| Crystal | System | Method | Remark | Result |
|---|---|---|---|---|
| amorphous SiO2 with 4.1 OH per nm² | RuO4 adsorbed on a full inhibitor layer of trimethoxy(propyl)silane (bound by Si(nPr)(OMe)3 + H* → SiC5H13O2* + CH4O; 2.8 per nm²), 1.45 nm² cell | transition-state theory on HSE06-D3(BJ)//r2SCAN+rVV10 | not checked against measurements; one patch of a glass that a learned potential made; the slab has a lower form; with estimated vibrations | Arrhenius activation energy of molecular desorption (250 °C) 0.27 eV; log10 of the rate constant of molecular desorption in s⁻¹ (150 °C) 12.2; log10 of the rate constant of molecular desorption in s⁻¹ (250 °C) 12.8 |
| bare TiN(100) slab | RuO4 adsorbed on a full inhibitor layer of pivalic acid (bound by tBuCOOH → C5H9O2* + ½ H2; 3.9 per nm²), less one molecule per cell,, 1.78 nm² supercell | transition-state theory on r2SCAN+rVV10 | not checked against measurements; its electronic state is in doubt; with estimated vibrations | Arrhenius activation energy of molecular desorption (250 °C) 4.70 eV; log10 of the prefactor of molecular desorption in s⁻¹ (250 °C) 17.8; log10 of the rate constant of molecular desorption in s⁻¹ (150 °C) -38.2; log10 of the rate constant of molecular desorption in s⁻¹ (250 °C) -27.5; log10 of the rate constant of molecular desorption in s⁻¹ (350 °C) -20.2 |